DFT results

Crystal & Case & Method & Remark & Quadrupole coupling C_Q of ¹⁷O [MHz] & Field-gradient asymmetry η \\
\hline
underdense amorphous InGaZnO$_{4}$ of density 5.53 g/cm³ & O atom (bonded to 2 In and 1 Ga; 3.23 Å from the defect) at interstitial H (charge -1; as a hydroxyl; nearest metals In at 2.5 Å, In at 2.7 Å, Ga at 2.9 Å, In at 3.0 Å and Ga at 3.0 Å) & DFT (r2SCAN) & such values missed their lab check; a learned potential made the glass; it may ionize in a larger cell; metals trap two of the electrons, and in HSE06 such forms are almost never as stable as charge +1 & 5.13 & 0.34 \\